The reaction [C2H3O2]* + Mo(MeCp)(CO)2(NO) → [C2H3O2]Mo(MeCp)(CO)(NO)* + CO (Mo(MeCp)(CO)2(NO) = dicarbonyl(methylcyclopentadienyl)(nitrosyl)molybdenum) at a full inhibitor layer of acetic acid (bound by AcOH + NH2* → C2H3O2* + NH3; 4.3 per nm²), less one molecule per cell, on amorphous Si3N4 film surface with NH2 and NH site densities of 4.3 and 4.3 nm⁻², respectively (surface cell area 1.16 nm², p = 10 Pa) was studied in transition-state theory on rev-vdW-DF2//r2SCAN+rVV10 (remark: not checked against measurements; its edge-sharing tetrahedra may be unusually reactive; one patch of a glass that a learned potential made; the slab has a lower form; with estimated vibrations), where its activation energy of the reaction from the adsorbed state, from the local Arrhenius slope at 250 °C equals 1.62 eV, its decadic logarithm of the rate coefficient in s⁻¹ for reaction out of the adsorbed state at 250 °C equals -2.6, its log10 of the rate constant of the reverse reaction in s⁻¹ at 250 °C equals 8.4, its Arrhenius desorption energy E_des of the gaseous product, T = 250 °C equals 0.18 eV, its decadic logarithm of the rate constant for release of the gaseous product from the surface in s⁻¹ at 250 °C equals 12.1 and its log10 of the reactive sticking coefficient at 250 °C equals -14.6. The reaction [C6H6N]* + WCl5 → Cl* + [C6H6N]WCl4 at a full inhibitor layer of aniline (bound by aniline + OH* → C6H6N* + H2O; 4.5 per nm²), less one molecule per cell, on a-Al2O3 (7.2 OH/nm²) (surface cell area 1.11 nm², p = 10 Pa) was studied in transition-state theory on r2SCAN+rVV10 (remark: not checked against measurements; one patch of a glass that a learned potential made; the slab has a lower form; with estimated vibrations), where its activation energy of the reaction from the adsorbed state, from the local Arrhenius slope at 400 °C equals 0.52 eV, its base-10 logarithm of the Arrhenius A factor for reaction from the adsorbed precursor state in s⁻¹ at 400 °C equals 10.8, its decadic logarithm of the rate coefficient in s⁻¹ for reaction out of the adsorbed state at 400 °C equals 6.9 and its log10 of the reactive sticking coefficient at 400 °C equals -5.7. The reaction Ru(dmpd)2 → C14H21Ru* + H* (by C-H scission; Ru(dmpd)2 = bis(2,4-dimethylpentadienyl)ruthenium) on clean W(110) (surface cell area 1.13 nm², p = 10 Pa) was studied in transition-state theory on rev-vdW-DF2//r2SCAN+rVV10 (remark: this method missed its lab check on sticking probabilities; crowded by its periodic images; the adsorbed molecule has a nearly broken bond), where its activation energy of the reaction from the adsorbed state, from the local Arrhenius slope at 250 °C equals 0.36 eV and its decadic logarithm of the rate coefficient in s⁻¹ for reaction out of the adsorbed state at 250 °C equals 9.2. Within transition-state theory on r2SCAN+rVV10, the reaction O-H* + Hf(OtBu)4 → O-Hf(OtBu)3* + tBuOH (Hf(OtBu)4 = tetrakis(tert-butoxo)hafnium) at a full inhibitor layer of bis(dimethylamino)dimethylsilane (bound by SiMe2(NMe2)2 + H* → SiC4H12N* + C2H7N; 1.7 per nm²) on a-HfO2 (6.7 OH/nm²) (surface cell area 1.19 nm², p = 10 Pa) (remark: not checked against measurements; a higher saddle may lie on the way; a surface atom is drawn up, over an unknown barrier; an unconfirmed saddle; crowded by its periodic images; one patch of a glass that a learned potential made; with estimated vibrations) is found to have an activation energy of the reaction from the adsorbed state, from the local Arrhenius slope at 250 °C of 1.75 eV, a base-10 logarithm of the Arrhenius A factor for reaction from the adsorbed precursor state in s⁻¹ at 250 °C of 12.7 and a decadic logarithm of the rate coefficient in s⁻¹ for reaction out of the adsorbed state at 250 °C of -4.1. The reaction Ru(EtCp)2 → C14H17Ru* + H* (by C-H scission; Ru(EtCp)2 = bis(ethylcyclopentadienyl)ruthenium) at a full inhibitor layer of butanoic acid (bound by nPrCOOH → C4H7O2* + ½ H2; 6.3 per nm²), less one molecule per cell, on clean Ru(0001) (surface cell area 1.57 nm², p = 10 Pa) was studied in transition-state theory on r2SCAN+rVV10 (remark: not checked against measurements; an unconfirmed saddle; the inhibitors move aside, over an unknown barrier; with estimated vibrations), where its activation energy of the reaction from the adsorbed state, from the local Arrhenius slope at 250 °C equals 1.77 eV, its base-10 logarithm of the Arrhenius A factor for reaction from the adsorbed precursor state in s⁻¹ at 250 °C equals 12.8, its decadic logarithm of the rate coefficient in s⁻¹ for reaction out of the adsorbed state at 250 °C equals -4.2, its log10 of the rate constant of the reverse reaction in s⁻¹ at 250 °C equals 6.9 and its log10 of the reactive sticking coefficient at 250 °C equals -18.5. Within transition-state theory on rev-vdW-DF2//r2SCAN+rVV10, the reaction O-H* + Hf(MeCp)2Me(OMe) → O-Hf(MeCp)2Me* + MeOH (Hf(MeCp)2Me(OMe) = methoxo(methyl)bis(methylcyclopentadienyl)hafnium) at a full inhibitor layer of (dimethylamino)trimethylsilane (bound by SiMe3(NMe2) + H* → SiC3H9* + C2H7N; 2.8 per nm²) on a-SiO2 (4.1 OH/nm²) (surface cell area 1.45 nm², p = 10 Pa) (remark: not checked against measurements; a higher saddle may lie on the way; one patch of a glass that a learned potential made; the slab has a lower form; with estimated vibrations) is found to have an activation energy of the reaction from the adsorbed state, from the local Arrhenius slope at 250 °C of 3.27 eV, a decadic logarithm of the rate coefficient in s⁻¹ for reaction out of the adsorbed state at 250 °C of -21.4 and a log10 of the reactive sticking coefficient at 250 °C of -35.2. Within transition-state theory on ωB97M-V//r2SCAN+rVV10, the reaction [C4H12NSi]* + Ru(EtCp)2 → EtCp* + [C4H12NSi]Ru(EtCp)* (Ru(EtCp)2 = bis(ethylcyclopentadienyl)ruthenium) at a full inhibitor layer of bis(dimethylamino)dimethylsilane (bound by SiMe2(NMe2)2 + H* → SiC4H12N* + C2H7N; 2.3 per nm²) on hydroxylated m-ZrO2(-111), bridging OH coverage 4.5 nm⁻² (surface cell area 1.33 nm², p = 10 Pa) (remark: not checked against measurements; from a constrained structure, not a true saddle; the reference layer relaxed to a lower form; with estimated vibrations) is found to have an activation energy of the reaction from the adsorbed state, from the local Arrhenius slope at 250 °C of 5.73 eV, a decadic logarithm of the rate coefficient in s⁻¹ for reaction out of the adsorbed state at 250 °C of -42.7 and a log10 of the reactive sticking coefficient at 250 °C of -55.7. The reaction O-H* + GeH4 → O-GeH3* + H2 on amorphous Si2N2O (1.7 NH2/nm², 3.4 OH/nm², 3.4 NH/nm²) (surface cell area 1.18 nm², p = 10 Pa) was studied in transition-state theory on rev-vdW-DF2//r2SCAN+rVV10 (remark: this method missed its lab check on sticking probabilities; its edge-sharing tetrahedra may be unusually reactive; one patch of a glass that a learned potential made; the slab has a lower form), where its activation energy of the reaction from the adsorbed state, from the local Arrhenius slope at 250 °C equals 1.38 eV, its decadic logarithm of the rate coefficient in s⁻¹ for reaction out of the adsorbed state at 250 °C equals -2.2, its log10 of the rate constant of the reverse reaction in s⁻¹ at 250 °C equals -4.4 and its log10 of the reactive sticking coefficient at 250 °C equals -15.2. Within transition-state theory on optB88-vdW//r2SCAN+rVV10, the reaction Si(nPr)Cl3 → SiC3H7Cl2* + Cl* (Si(nPr)Cl3 = trichloro(propyl)silane) on bare TiN(100) (1.16 nm² cell, gas at 10 Pa) (remark: r2SCAN+rVV10 missed its lab check on sticking probabilities; its electronic state is in doubt; with estimated vibrations) is found to have an activation energy of the reaction from the adsorbed state, from the local Arrhenius slope at 250 °C of 1.25 eV, a decadic logarithm of the rate coefficient in s⁻¹ for reaction out of the adsorbed state at 250 °C of 0.9, a log10 of the rate constant of the reverse reaction in s⁻¹ at 250 °C of -6.5 and a log10 of the reactive sticking coefficient at 250 °C of -1.3. The reaction MoCp2H2 → C10H11Mo* + H* (by C-H scission; MoCp2H2 = bis(cyclopentadienyl)dihydridomolybdenum) at a full inhibitor layer of aniline (bound by aniline → C6H6N* + ½ H2; 2.6 per nm²) on clean Mo(110) (surface cell area 1.54 nm², p = 10 Pa) was studied in transition-state theory on r2SCAN+rVV10 (remark: not checked against measurements; an upper limit; from a constrained structure, not a true saddle; the true top may be higher; with estimated vibrations), where its activation energy of the reaction from the adsorbed state, from the local Arrhenius slope at 250 °C equals 2.17 eV, its base-10 logarithm of the Arrhenius A factor for reaction from the adsorbed precursor state in s⁻¹ at 250 °C equals 11.9, its decadic logarithm of the rate coefficient in s⁻¹ for reaction out of the adsorbed state at 250 °C equals -9.0 and its log10 of the reactive sticking coefficient at 250 °C equals -19.7. Within transition-state theory on optB88-vdW//r2SCAN+rVV10, the reaction C5H14NSi* + H2O → SiMe3(NMe2) + OH* at a full inhibitor layer of (dimethylamino)trimethylsilane (bound by SiMe3(NMe2) → SiC5H14N* + ½ H2; 1.8 per nm²) on clean Pt(111) (surface cell area 1.67 nm², p = 10 Pa) (remark: r2SCAN+rVV10 missed its lab check on layers' densities and losses) is found to have an activation energy of the reaction from the adsorbed state, from the local Arrhenius slope at 250 °C of 1.39 eV, a decadic logarithm of the rate coefficient in s⁻¹ for reaction out of the adsorbed state at 250 °C of -2.3, a log10 of the rate constant of the reverse reaction in s⁻¹ at 250 °C of 5.0, an Arrhenius desorption energy E_des of the gaseous product, T = 250 °C of 1.05 eV, a decadic logarithm of the rate constant for release of the gaseous product from the surface in s⁻¹ at 250 °C of 8.8 and a log10 of the reactive sticking coefficient at 250 °C of -14.6. The reaction Hf(NMe2)4 → C8H23HfN4* + H* (by C-H scission; Hf(NMe2)4 = tetrakis(dimethylamido)hafnium) at a full inhibitor layer of methanesulfonic acid (bound by MeSO3H → CH3SO3* + ½ H2; 5.4 per nm²), less one molecule per cell, on clean Cu(111) (surface cell area 1.48 nm², p = 10 Pa) was studied in transition-state theory on r2SCAN+rVV10 (remark: not checked against measurements; an unconfirmed saddle; the inhibitors move aside, over an unknown barrier; the reference layer relaxed to a lower form; with estimated vibrations), where its activation energy of the reaction from the adsorbed state, from the local Arrhenius slope at 250 °C equals 0.38 eV, its base-10 logarithm of the Arrhenius A factor for reaction from the adsorbed precursor state in s⁻¹ at 250 °C equals 13.1, its decadic logarithm of the rate coefficient in s⁻¹ for reaction out of the adsorbed state at 250 °C equals 9.5, its log10 of the rate constant of the reverse reaction in s⁻¹ at 250 °C equals 4.4 and its log10 of the reactive sticking coefficient at 250 °C equals -1.6.